First-principles data

P_In near the Al2O3/In-terminated InP(001) interface, 8.6 Å into the InP from interface 2, the lower cation-terminated (001) face of InP against Al2O3, at a site bonded to 4 P; DFT-HSE06 (remark: one site in one model; this method missed its lab check); P-31 Fermi-contact coupling constant of the atom with the highest spin density, charge state -1 1463.6 MHz